Computed values

H2O adsorbed on a full inhibitor layer of 1-octanethiol (bound by OctSH + OH* → C8H17S* + H2O; 4.2 per nm²) on amorphous HfO2 with 6.7 OH per 100 Å² of surface (simulation cell cross-section 1.19 nm²) was studied in rev-vdW-DF2//r²SCAN+rVV10 (remark: r2SCAN+rVV10 missed its lab check on layers' densities and losses; one patch of a glass that a learned potential made), where its molecular adsorption energy (negative if bound) equals -0.97 eV.